[r²SCAN+rVV10] Hf2RhAu3 in P4mm, no. 99: density of states within about 0.2 eV of the Fermi level = 0.415 states/eV per atom
[HISS] ZnSn2 in C2/m, no. 12 (remark: doubtful: the k-mesh, or the interpolation on it, may be too coarse): density of states within about 0.2 eV of the Fermi level = 0.351 states/eV per atom, mean Fermi velocity = 14.42 10⁵ m/s
[DFT (r2SCAN)] AgCuV2O4 in P-6m2, no. 187: density of states within about 0.2 eV of the Fermi level = 0.545 states/eV per atom, spin polarisation near the Fermi level = 91.44 %, largest spin moment on one atom = 1.342 μB
[mBEEF] V5Ge in Cmmm, no. 65, at 10 gigapascals: density of states within about 0.2 eV of the Fermi level = 0.830 states/eV per atom